DFT results

Calculations on Mg(EtCp)2 adsorbed on hydroxylated α-Al2O3(0001), with 15.3 bridging OH per nm² (coverage 0.73 per nm², intact) with HSE06-D3//r2SCAN+rVV10 (remark: not checked against measurements; partly dissociated, with a bond stretched by over 18%) yield an energy of adsorption, negative when adsorption is favorable of -1.55 eV.